Computed values

formula; system; method; remark; adsorption energy, negative when adsorption is favourable [eV]
Zr(NMe2)4 adsorbed on amorphous Al2O3 with 7.2 OH per nm²; coverage 0.45 × 10¹⁴ cm⁻², molecular state; r²SCAN+rVV10; "not checked against measurements; one small patch, and a learned potential made the glass; the surface is metastable, as it has a lower form; at best metastable, as a reacted form is lower in r2SCAN+rVV10"; -2.12